Computed values

Formula; Symmetry; Case; Theory; Remark; Result
shorted MIM structure with TiN(001) plates and a (001)-oriented P4mm PbTiO₃ insulator; -; 16 cation planes thick, ending in TiO2 below and PbO above, rock-salt TiN strained to fit the film, abrupt single-domain model, polarized toward the top interface, at the interface that the polarization points toward; r2SCAN+rVV10; "not checked against measurements; the electrode is strained by up to 8.1%"; "density of atomic contacts across the interface between film-side Pb and electrode-side Ti 6.6 per nm²; shortest contact distance between film Pb and electrode Ti atoms 2.94 Å; mean interfacial bond length between film Pb and electrode Ti 2.94 Å"
c-BP; -; phosphorus monovacancy (V_P), charge +1, no free-carrier scattering, 1e20 defects/cm³; HSE06 (partly with r2SCAN force constants) + T-matrix and Boltzmann transport; "the same calculation in r2SCAN missed its lab check on dopants that give free carriers; from a small supercell, whose images affect the defect strongly; a lower structure may have been missed; this charge state may not be the stable one"; "lattice thermal conductivity κL at 300 K for a boundary mean free path of 20 nm 24.0 W/(m·K); lattice thermal conductivity κL at 300 K for a boundary mean free path of 100 nm 47.0 W/(m·K); lattice thermal conductivity κL at 300 K for a boundary mean free path of 1000 nm 78.8 W/(m·K)"
amorphous Al₂O₃ film surface with an areal OH density of 7.2/nm²; -; "WF6 adsorbed on a full inhibitor layer of acetic acid (bound by AcOH + OH* → C2H3O2* + H2O; 5.4 per nm²), less one molecule per cell,, 1.11 nm² cell, gas at 10 Pa"; transition-state theory on r2SCAN+rVV10; "not checked against measurements; one patch of a glass that a learned potential made; the reference layer relaxed to a lower form; the slab has a lower form; with estimated vibrations"; log₁₀ of the equilibrium fractional surface coverage of the undissociated molecule at 400 °C, reactions excluded -8.4
interstitial Cl in amorphous In-Ga oxide (In:Ga = 1:1); -; at a site where it rests at charge -1 as a chloride ion, with Cl bonded to In at 2.59 Å, In at 2.85 Å, In at 2.97 Å, Fermi level at the conduction band minimum, against ½Cl2; HSE06; "a learned potential made the glass; not checked against measurements; one site in one model"; formation energy of the defect in the -1 charge state -0.73 eV
reaction Ru(EtCp)2(g) + 28 N2O(g) → Ru(s) + 14 CO2(g) + 9 H2(g) + 28 N2(g); -; -; CCSD(T) with measured sublimation enthalpies; -; 298 K reaction enthalpy -82.85 eV
Cu(CH₃N(CH₃)CH₂C(CH₃)O)* → Cu* + CH₃N(CH₃)CH₂C(CH₃)O* on θ-CuAl₂(001) (Al termination); -; -; harmonic transition-state theory on rev-vdW-DF2; "this method missed its lab check on barriers; the surface itself rearranges; the saddle has no imaginary mode on a rigid slab"; log10 of the backward rate constant in site⁻¹ s⁻¹ at 300 °C and unit coverages 6.9
the transition state of the gas-phase protolysis GeCl4 + HCOOH → GeCl3OCHO + HCl; -; singlet path; ωB97X-D3(BJ); -; "imaginary-mode wavenumber (magnitude) 531 cm-1; net Hirshfeld charge on the first reactant moiety -0.11 e"
surface-chlorinated (1̄11)-oriented monoclinic HfO₂ carrying 2.3 terminally bound and 6.9 bridge-bonded Cl per nm²; -; reaction Cl* + BuSH → SBu* + HCl (BuSH = butanethiol), 1.31 nm² cell, gas at 10 Pa; transition-state theory on HSE06-D3(BJ)//r2SCAN+rVV10; "r2SCAN+rVV10 missed its lab check on sticking probabilities; includes the strain of a crowded layer"; "Arrhenius activation energy of the reaction from the adsorbed state at 250 °C 1.63 eV; lg(k/s⁻¹) for the reaction starting from the adsorbed state, 250 °C -4.7; log10 of the back-reaction rate constant in s⁻¹ at 250 °C 1.0; log10 of the reaction probability at 250 °C -16.4"
wurtzite-phase GaN (0001) layer between two grounded Ta-terminated TaC (111) contacts; -; 8 cation planes thick, rock-salt TaC strained to fit the film, single domain; LDA on r2SCAN+rVV10 geometries; "not checked against measurements; an interface reacted; a band edge is near the Fermi level in r2SCAN+rVV10, so carriers may spill into the film"; out-of-plane electric field Ez inside the film (negative if antiparallel to P) -2.2 MV/cm
CH₂CH₂OH* on CH₂CHCH₂-precovered Mo(110), 2.7 CH₂CHCH₂ nm⁻²; -; 1.12 nm² cell; RPBE//rev-vdW-DF2; the same calculation in rev-vdW-DF2 missed its lab check on clean surfaces; "formation energy w.r.t. CH₄(g) + H₂O(g) + H₂(g) 2.79 eV; weakening of adsorption relative to the clean surface (positive if weaker) 0.60 eV"
the gas-phase reaction CH3CH2SH + SiH(NH2)3 → H2 + Si(NH2)3(SCH2CH3); -; "second reactant: a molecular model of a hydride on nitride; surface modeled: silicon nitride"; transition-state theory with Eckart tunneling on PBE0-D3(BJ)//ωB97X-D3(BJ); not checked against measurements; "decadic logarithm of the reaction rate constant in cm³ per molecule per second at 100 °C in the high-pressure limit -34.5; decadic logarithm of the reaction rate constant in cm³ per molecule per second at 200 °C in the high-pressure limit -30.5; decadic logarithm of the reaction rate constant in cm³ per molecule per second at 300 °C in the high-pressure limit -27.9; decadic logarithm of the reaction rate constant in cm³ per molecule per second at 400 °C in the high-pressure limit -26.1"
MgO; Fm-3m; N migration by the vacancy mechanism, path: the lowest for long-range travel, on O's site, paired with a vacancy of O, charge +1; r2SCAN; "a rival form or path lies close; not checked against measurements"; "lowest principal component of the activation elastic dipole tensor, transition state minus the orientation average of the ground state (positive if the crystal expands) -7.5 eV; intermediate principal value of the saddle-point elastic dipole tensor relative to the orientation-averaged ground state (positive = expansive) -0.3 eV; ΔP_max, largest principal elastic dipole of the transition state after subtracting the orientation-averaged ground-state dipole (positive for dilatation of the crystal) 18.3 eV"
adsorbate-free Rh(111); -; "reaction MoO2Cl* → MoO2* + Cl* (further dissociation; following MoO2Cl2 → MoO2Cl* + Cl*; the grafted Mo is bonded to three Rh of the surface), 0.99 nm² cell"; transition-state theory on rev-vdW-DF2//r2SCAN+rVV10; "not checked against measurements; its electronic state is in doubt; r2SCAN+rVV10's magnetism here may be an artefact"; "log10 k (k in s⁻¹) at 100 °C 5.7; log10 k (k in s⁻¹) at 200 °C 7.2; log10 k (k in s⁻¹) at 300 °C 8.2; log10 k (k in s⁻¹) at 400 °C 8.9"
gaseous CF3CHFCHF2⁻; -; doublet, much stretched, anion of: 1,1,1,2,3,3-hexafluoropropane; ωB97X-D3(BJ); -; zero-point energy 1.446 eV
gaseous CH3CHCF3; -; -; ωB97M-V//ωB97X-D3(BJ); not checked against measurements; adiabatic IP 8.75 eV
silicon nitride wet-etch step in which aqueous F⁻ with NH₄⁺ breaks the Si-N bond of the model cluster SiF₃-N(SiH₃)₂; -; 3 further explicit waters, etchant at 1 mol/L, its parts already together, associative path; LC-ωPBE-D3(BJ)/SMD//B3LYP-D4; "this method missed its lab check; the change with temperature is unreliable; ωB97M-V's Si-N barriers are far below those from measured etch rates"; log10 of the per-bond transition state theory rate in s⁻¹ at 80 °C with 1 M preformed etchant complex 6.2
N at the coincidence interface of Rh(111) with N-terminated WC-type TaN(0001); -; one solute atom per 1.00 nm², matched at 16:13 surface cells, rotated by 13.9°, TaN strained by 1.5% and 1.5%; PBEsol; "the same calculation in r2SCAN missed its lab check; an idealized interface, with no sites tried inside the TaN; the fracture surfaces are metastable"; effect of solute on work of separation, per solute atom, Rice-Wang (positive = cohesion-enhancing, negative = embrittling), TaN-side fracture surface carrying the solute -0.46 eV
surface-hydroxylated bixbyite-structured Y₂O₃(111) bearing 3.1 bridge-bonded OH per nm²; -; "surface Y atom (bonded to 5 O; 1.2 Å below the surface's top heavy atom; one of 3 alike)"; r2SCAN ΔSCF on r2SCAN+rVV10 geometries; "its lab check passed, but had no case like this; less sure for a transition metal in a compound"; "XPS chemical shift of Y 3d5/2 from the substrate component 0.10 eV; Y 3d5/2 XPS shift due to initial-state effects, measured from the substrate's own peak 0.06 eV; Y 3d5/2 final-state shift vs. the substrate line 0.04 eV"
diamond-cubic Ge; Fd-3m; Pt on Ge's site, net spin 1 μB at charge -1 and 0 μB at charge -2; r2SCAN; "the spin is unsure; one charge would lose its carrier to a band"; "mass-weighted atomic displacement between the relaxed -1 and -2 charge states 1.99 amu^½ Å; ΔR_max between charge states -1 and -2 0.07 Å"
reaction Ti(N(CH3)2)3(Cp)* → Ti(cyclo[CCHCHCHCH])(N(CH3)2)3* + H* on Al-terminated γ-TiAl(110); -; -; RPBE//rev-vdW-DF2; "may include the slab's own magnetism; the reactant is unbound in this method, so this means little"; Ea from the adsorbed reactant 1.71 eV
two-atom system of uncharged V and Fe in free space; -; lowest electronic state found, head-on collision, by centre-of-mass energy; scalar-relativistic LDA; not checked against measurements; "turning-point distance for a collision energy of 1 eV 1.300 Å; turning-point distance for a collision energy of 3 eV 1.266 Å; turning-point distance for a collision energy of 10 eV 1.185 Å; turning-point distance for a collision energy of 30 eV 1.058 Å; turning-point distance for a collision energy of 100 eV 0.868 Å; turning-point distance for a collision energy of 300 eV 0.685 Å"
Sc3NiSi3; C2/m; r2SCAN structure, axes b < a < c; LAK + Boltzmann transport with a constant mean free path; the same calculation in r2SCAN missed its lab check; 295 K ordinary Hall coeff. (low field, avg. over directions, − for electrons, + for holes) 3.95 ×10⁻¹⁰ m³/C
TiN(111), with a full layer of O in the places of the next N, after adsorbing 6.5 Cl per nm²; -; reaction Cl(g) → Cl(surface), 0.93 nm² cell; r2SCAN+rVV10; "not checked against measurements; a rebuilt layer, which a real surface needn't reach"; coverage-averaged reaction energy, 0 → this coverage -3.02 eV
Al; No. 225; brittle cleavage along a (111) sheet of Mg solutes occupying Al lattice sites, 3.63 Mg per nm² or 1 per 4 primitive cells of the plane, neutral cell, cut between atomic planes 2.30 Å apart; r2SCAN; this method missed its lab check; "E_seg per Mg atom (bulk → relaxed cleavage surface, negative values weaken cohesion) -0.31 eV; relative change in relaxed cleavage energy compared with the pristine crystal -9.7 %"